According to r²SCAN on r²SCAN+rVV10 geometries, a C atom (in CH3Ga; bonded to 3 H and Ga) of reacted GaMe3 (split into CH3Ga (on Ta) and 2 × CH3 (on Ta)) on clean (110) surface of tantalum (coverage 0.81 per nm²) (remark: other products may be lower; a charge-transfer final state, so the main line may lie higher) has a final-state Bader charge of C, including the core-hole charge of -1.22 e and a Bader electron gain ΔN of the adsorbate in response to core ionization (overestimates the transferred charge) of 0.82.

At the r²SCAN on r²SCAN+rVV10 geometries level, a C atom (bonded to 3 H and C) of intact adsorbed EtCOOH on clean (0001) surface of cobalt (coverage 1.19 per nm²) (remark: the hole is probably overscreened in this small cell) shows a final-state Bader charge of C, including the core-hole charge of -1.14 e and a Bader electron gain ΔN of the adsorbate in response to core ionization (overestimates the transferred charge) of 0.43.

According to r²SCAN on r²SCAN+rVV10 geometries, a C atom (bonded to 3 H and Al) of intact adsorbed AlMeCl2 on clean TiN(100) surface (coverage 0.86 per nm²) has a ground-state partial charge on C from Bader analysis of -0.74 e, a final-state Bader charge of C, including the core-hole charge of -1.44 e and a Bader electron gain ΔN of the adsorbate in response to core ionization (overestimates the transferred charge) of 0.40.

According to r²SCAN on r²SCAN+rVV10 geometries, a C atom (bonded to 3 H and Al) of intact adsorbed AlMeCl2 on Ru(0001)-(2×2) with 0.25 ML of O in hcp sites (coverage 0.99 per nm²) (remark: the hole is probably overscreened in this small cell) has a final-state Bader charge of C, including the core-hole charge of -1.36 e and a Bader electron gain ΔN of the adsorbate in response to core ionization (overestimates the transferred charge) of 0.34.

According to r²SCAN, a C_i center in Ru-Al compound Ru2Al3 (I4/mmm) (most stable site, C next to 2 Al and 4 Ru) has a Bader charge on C of -1.59 e and a QTAIM atomic basin volume of C of 10.1 Å3.

At the r²SCAN on r²SCAN+rVV10 geometries level, a C atom (in C5HF6O2; bonded to 3 F and C; one of 2 alike) of reacted hexafluoroacetylacetone (enol) (split into C5HF6O2 (on Y) and H (on O)) on surface-hydroxylated bixbyite-structured Y2O3(111) bearing 3.1 bridge-bonded OH per nm² (coverage 0.52 per nm²) (remark: other products may be lower) shows a ground-state partial charge on C from Bader analysis of 1.82 e and an initial-state C 1s CLS range over like atoms (max − min) of 0.18 eV.

According to r²SCAN on r²SCAN+rVV10 geometries, a C atom (bonded to O and 2 C, and to Ir of the surface; C-O 1.44 Å, C-C 1.50 to 1.51 Å, C-surface Ir 2.18 Å; one of 2 alike) of intact adsorbed Ir(acac)3 on clean (111) surface of iridium (coverage 0.63 per nm²) has a ground-state partial charge on C from Bader analysis of 0.39 e, a final-state Bader charge of C, including the core-hole charge of -0.53 e, a Bader electron gain ΔN of the adsorbate in response to core ionization (overestimates the transferred charge) of 0.92 and an initial-state C 1s CLS range over like atoms (max − min) of 0.10 eV.

According to r²SCAN on r²SCAN+rVV10 geometries, a C atom (in C12H29N3Ta; bonded to 2 H, N and C; 2.4 Å above the adsorbate-free surface's top heavy atom; one of 3 alike) of the adsorbed product of the step O-H* + Ta(NtBu)(NEt2)3 → O-Ta(NtBu)(NEt2)2* + HNEt2 on hexagonal La2O3(0001) hydroxylated to 10.0 OH groups/nm² (coverage 0.83 per nm²) (remark: one of several forms of this termination; the surface is metastable, as it has a lower form; the product may have lower forms; a little less sure, as it converged slowly) has a final-state Bader charge of C, including the core-hole charge of -0.73 e and a Bader electron gain ΔN of the adsorbate in response to core ionization (overestimates the transferred charge) of 0.12.